First-principles data

Mn3VO6 (P-3m1)
functional: r2SCAN+U
remark: the magnetic order is undecided
largest atomic moment: 4.06 μB
magnetisation: 0.44 T
size of the spin polarisation at Fermi level: 29 %
lead of parallel spins over the best other order: -33 meV per magnetic atom

Sr2CdPb (Fm-3m)
functional: r2SCAN meta-GGA
bulk modulus: 31 GPa

Ba₃In₂P₄ (#15)
functional: HSE06 hybrid DFT
volume: 30.2 Å³ per atom

LiIrZn₂ (#225)
functional: r2SCAN meta-GGA
density: 10.26 g/cm³
cohesive energy: 3.28 eV/atom
states at Fermi level: 0.26 per eV per atom

Ti2SbTe2 (P-3m1)
functional: r2SCAN+D4
energy of formation: -0.67 eV per atom

Cu₃BI₆ (#5), non-spin-polarized
functional: HSE06+D3
volume: 28.2 Å³ per atom

La₃Fe₂Ni₁₃ (#65)
functional: r2SCAN meta-GGA
density: 8.34 g/cm³
energy above competing phases: 6 meV/atom
cohesive energy: 4.75 eV/atom
states at Fermi level: 0.58 per eV per atom

Pb₂AlTaO₆ (#225)
functional: r2SCAN meta-GGA
volume: 12.1 Å³ per atom

Ca2BrClF2 (P4mm)
functional: HSE06 hybrid DFT
calculated band gap: 6.79 eV

K₂PdF₄ (potassium tetrafluoropalladate(II)) (#123)
functional: r2SCAN+rVV10
density: 3.51 g/cm³
energy above competing phases: -23 meV/atom
cohesive energy: 3.81 eV/atom

Sr₂BN₂(N₃) (#10)
functional: r2SCAN meta-GGA
energy above competing phases: 112 meV/atom

BS (boron monosulfide) (#166)
functional: DFT (PBE)
density: 2.16 g/cm³
cohesive energy: 5.06 eV/atom

K2W2O7 (I4/mmm)
functional: r2SCAN meta-GGA
net moment: 0.00 μB per atom

ThSe₂S (#62)
functional: r2SCAN meta-GGA
density: 6.12 g/cm³
energy above competing phases: -3 meV/atom
cohesive energy: 5.16 eV/atom

CsNiMnF₆ (#74)
functional: r2SCAN meta-GGA
density: 4.34 g/cm³
energy above competing phases: 6 meV/atom
cohesive energy: 4.29 eV/atom

Ba₃InTe₄I (#140)
functional: r2SCAN meta-GGA
net moment: 0.00 μB per atom

Fr₂Ac₃SbPo₄ (#166)
functional: r2SCAN+rVV10, harmonic
lowest optical phonon at Γ (negative if imaginary) by r2SCAN: 19 cm⁻¹
highest phonon at Γ without the LO shift by r2SCAN: 131 cm⁻¹
lowest phonon among the waves that double the cell (negative if imaginary) by r2SCAN: 11 cm⁻¹
most imaginary phonon (negative, or 0 if there is none) by r2SCAN: 0 cm⁻¹
top of the phonon spectrum by r2SCAN: 136 cm⁻¹
mean phonon frequency by r2SCAN: 66 cm⁻¹

CsFe(SO₄)₂ (#147)
functional: r2SCANh
calculated least direct gap: 3.29 eV
density: 3.44 g/cm³

TeClF₅ (tellurium chloropentafluoride) (#2)
functional: r2SCAN+D4
volume: 17.4 Å³ per atom

half-Heusler LiMgSb
functional: rev-vdW-DF2
volume: 24.4 Å³ per atom

Na₂AgSbS₄ (#82)
functional: r2SCAN meta-GGA
density: 3.12 g/cm³
energy above competing phases: 25 meV/atom

RbYHgS3 (Cmcm)
functional: r2SCAN+rVV10
volume: 26.6 Å³ per atom

ScMoBr₆ (#51)
functional: r2SCAN+U
volume: 33.3 Å³ per atom

BaCuSi (#194)
functional: r2SCAN meta-GGA
net moment: 0.00 μB per atom

LaSb3F12 (Cm)
functional: r2SCAN+D3
volume: 15.6 Å³ per atom

Cu₂MnO₄ (#74), compare: mixture
functional: PBE against the same mixture
energy in PBE above the mixture of its competing phases: 26 meV per atom

Li₂TcCl₆ (#12)
functional: r2SCAN meta-GGA
energy of formation: -1.51 eV per atom

Na2HfF6 (P-62m)
functional: r2SCAN meta-GGA
bulk modulus: 72 GPa

K4Te2(CO3) (P-6m2)
functional: HSE06 hybrid DFT
calculated least direct gap: 2.08 eV

Ba₂Cu(PO₄)₂ (#12)
functional: r2SCAN meta-GGA
volume: 16.0 Å³ per atom

Zr₂TiTe₂ (#139)
functional: r2SCAN+D4
density: 6.43 g/cm³
energy above competing phases: 49 meV/atom
states at Fermi level: 0.47 per eV per atom

MgScBS₄ (#62)
functional: r2SCANh
net moment: 0.00 μB per atom